First-principles data

formula; case; method; remark; ¹⁷O Fermi contact term [MHz]; electron–nuclear dipolar coupling constant T for ¹⁷O (A∥ = A_iso + 2T) [MHz]; e²qQ/h for ¹⁷O [MHz]; Voronoi atomic spin population ρ [electrons]
monoclinic hafnia; substitutional F on the O site complexed with substitutional Sn on the Hf site, charge 0, spin 1/2, on the O site with 3 Hf at a mean 2.08 Å, about C1 symmetry, nucleus: O with 3 Hf at 2.09 to 2.20 Å, 2.55 Å from the atom with the most spin; DD-PBE0 on HSE06 geometries; this charge is never the stable one; -54.0; -9.44; 0.98; 0.072